With r2SCAN, we obtain for Fe12SiB5 (Immm) an electrons per atom (filled shells, Fe 3d) of 6.8, a band centre from the Fermi level (filled shells, Fe 3d) of -2.93 eV, an electrons per atom (filled shells, Si 3p) of 3.2, a band centre from the Fermi level (filled shells, Si 3p) of -4.88 eV, an electrons per atom (filled shells, B 2p) of 2.8 and a band centre from the Fermi level (filled shells, B 2p) of -5.02 eV.